We ran r2SCAN on tetragonal Ni2ScB2 (No. 139) and found that its Curie temperature is 36 K, its mean-field ordering temperature is 44 K, its Weiss temperature is 44 K, its quadratic spin-wave dispersion coefficient is 231 meV Å² and its exchange stiffness constant A_ex is 0.66 pJ/m.
We ran r2SCAN on tetragonal VFeMgO4 (No. 76) and found that its Curie temperature is 258 K, its mean-field ordering temperature is 414 K, its quadratic spin-wave dispersion coefficient is 202 meV Å² and its exchange stiffness constant A_ex is 3.2 pJ/m.